The reaction C4H12NOSi* + H2O → C4H13NOSi + OH* at a full inhibitor layer of bis(dimethylamino)dimethylsilane (bound by SiMe2(NMe2)2 + H* → SiC4H12N* + C2H7N; 2.3 per nm²) on hydroxylated monoclinic ZrO$_2$($\bar{1}$11) facet bearing 4.5 bridging OH groups per square nanometer (slab cell with a surface area of 1.33 nm²) was studied in rev-vdW-DF2//r2SCAN+rVV10 (remark: r2SCAN+rVV10 missed its lab check on layers' densities and losses; a higher saddle may lie on the way), where its activation barrier (from the adsorbed state) equals 1.41 eV and its transition-state energy (relative to the separated reactants) equals 0.52 eV.
Within HSE06-D3(BJ)//r2SCAN+rVV10 with a ωB97M-V cluster correction, the reaction Ga(CH3)3(g) + H* → Ga(CH3)2* + CH4(g) (exchange with a surface group; the two bonds swap partners) at a surface Si atom on H-passivated Si(001)-2×1 (lateral cell size 2.36 nm²) (remark: not checked against measurements) is found to have an activation barrier (from the adsorbed state) of 1.36 eV, a transition-state energy (relative to the separated reactants) of 0.87 eV, a reverse barrier (from the adsorbed products) of 1.97 eV and an overall barrier (largest rise from any state to a later one, desorption included) of 1.36 eV.
The etch step (*O)3Si(CF3) + H2O(g) → (*O)2Si(CF3)(OH) + *OH (H2O breaking the Si-O back bond) on α-cristobalite SiO$_2$ cut along the (101) plane and hydroxylated to 4.9 Q³ Si–OH groups per nm² (1.63 nm² slab model) was studied in HSE06-D3(BJ)//r2SCAN+rVV10 with a CCSD(T) cluster correction (remark: r2SCAN+rVV10 missed its lab check on barriers; a higher saddle may lie on the way), where its activation barrier (from the adsorbed state) equals 1.66 eV, its transition-state energy (relative to the separated reactants) equals 1.14 eV and its reverse barrier equals 1.04 eV.
Within HSE06-D3(BJ)//r2SCAN+rVV10, the ligand transfer F* + SiCl2(CH3)2 → Cl* + SiFCl(CH3)2, which hands Cl to a top Ti atom (originally bonded to 4 O and 2 F) on fluorinated anatase TiO2(101), with 10.3 F per nm² (1.16 nm² cell) (remark: r2SCAN+rVV10 missed its lab check on barriers) is found to have an activation barrier (from the adsorbed state) of 1.40 eV, a transition-state energy (relative to the separated reactants) of 0.92 eV and a reverse barrier (from the adsorbed products) of 0.81 eV.
The reaction Si3H8(g) + H* → Si2H5* + SiH4(g) (exchange with a surface group; the molecule's Si atom gives one of its own H atoms to the leaving group, and takes the surface's) at a surface Ge atom next to Ge on H-covered Si(001)-2×1 (2.36 nm² cell) was studied in r2SCAN+rVV10 (remark: not checked against measurements), where its activation barrier (from the adsorbed state) equals 1.80 eV, its transition-state energy (relative to the separated reactants) equals 1.37 eV, its reverse barrier (from the adsorbed products) equals 2.08 eV and its overall barrier (largest rise from any state to a later one, desorption included) equals 1.80 eV.
Within optB88-vdW//r2SCAN+rVV10, the reaction O-H* + Ru(EtCp)2 → O-Ru(EtCp)* + EtCpH (Ru(EtCp)2 = bis(ethylcyclopentadienyl)ruthenium) on β-Si$_3$N$_4$(0001) with 6.0 OH/nm² and 6.0 NH/nm² (slab cell with a surface area of 1.50 nm²) (remark: r2SCAN+rVV10 missed its lab check on barriers; the slab has a lower form) is found to have an activation barrier (from the adsorbed state) of 1.57 eV and a transition-state energy (relative to the separated reactants) of 0.52 eV.
Within RPBE//r2SCAN+rVV10, the reaction O-H* + Hf(OtBu)4 → O-Hf(OtBu)3* + tBuOH (first ligand exchange) on hydroxylated m-HfO$_2$($\bar{1}$11) (2.3 terminal OH nm⁻², 2.3 bridging OH nm⁻²) (lateral cell area of 1.31 nm²) (remark: r2SCAN+rVV10 missed its lab check on barriers; a higher saddle may lie on the way; crowded by its periodic images) is found to have an activation barrier (from the adsorbed state) of 0.43 eV, a transition-state energy (relative to the separated reactants) of 2.20 eV and a reverse barrier (from the adsorbed products) of 0.48 eV.
Within optB88-vdW//r2SCAN+rVV10, the reaction C6H6O3P* + H* → PhPO3H2 at a full inhibitor layer of phenylphosphonic acid (bound by PhPO3H2 + OH* → PC6H6O3* + H2O; 3.6 per nm²) on OH-terminated amorphous Al$_2$O$_3$ (7.2 OH nm⁻²) (slab cell with a surface area of 1.11 nm²) (remark: r2SCAN+rVV10 missed its lab check on layers' densities and losses; one patch of a glass that a learned potential made; the saddle may be that of another motion; the slab has a lower form) is found to have an activation barrier of 1.63 eV.
Within HSE06-D3(BJ)//r2SCAN+rVV10, the etch step (*Ge)2GeF2 + HF(g) → (*Ge)GeF3 + *GeH (HF breaking the Ge-Ge back bond; once the site has reacted with 1 HF) on hydrogen-terminated germanium (111) with one Ge-H bond per top-layer atom (1.25 nm² slab model) (remark: r2SCAN+rVV10 missed its lab check on barriers) is found to have an activation barrier (from the adsorbed state) of 1.83 eV, a transition-state energy (relative to the separated reactants) of 1.45 eV and a reverse barrier of 1.40 eV.
The reaction BuPO3H2 → C4H10O3P* + H* (by C-H scission; BuPO3H2 = butylphosphonic acid) on Co (0001), bare (slab cell with a surface area of 1.47 nm²) was studied in RPBE//r2SCAN+rVV10 (remark: r2SCAN+rVV10 missed its lab check on barriers), where its activation barrier (from the adsorbed state) equals 1.14 eV and its transition-state energy (relative to the separated reactants) equals 1.34 eV.
The reaction MoCp2H2 → MoH(C5H5)2* + H* (MoCp2H2 = bis(cyclopentadienyl)dihydridomolybdenum) on Pt (111), bare (slab cell with a surface area of 1.07 nm²) was studied in optB88-vdW//r2SCAN+rVV10 (remark: r2SCAN+rVV10 missed its lab check on barriers; its electronic state is in doubt; the adsorbed molecule has a nearly broken bond), where its activation barrier (from the adsorbed state) equals 0.82 eV.
Within optB88-vdW//r2SCAN+rVV10, the reaction SiMe3(NHSiMe3) → C6H18NSi2* + H* (by C-H scission; SiMe3(NHSiMe3) = hexamethyldisilazane) on Ru (0001), bare (slab cell with a surface area of 1.01 nm²) (remark: r2SCAN+rVV10 missed its lab check on barriers) is found to have an activation barrier (from the adsorbed state) of 0.63 eV and a transition-state energy (relative to the separated reactants) of -0.25 eV.